{"formula": "amorphous InGaZnO4", "case": "O atom (bonded to 2 In and 2 Zn; 3.82 Å from the defect) at interstitial H (charge +1; as a hydroxyl; nearest metals Zn at 2.4 Å, Zn at 2.5 Å, Zn at 2.6 Å, In at 2.7 Å and Zn at 2.9 Å)", "xc": "DFT (r2SCAN)", "remark": "such values missed their lab check; a learned potential made the glass; includes a lasting rearrangement of the glass", "quadrupole coupling C_Q of ¹⁷O [MHz]": 2.00, "field-gradient asymmetry η": 0.68}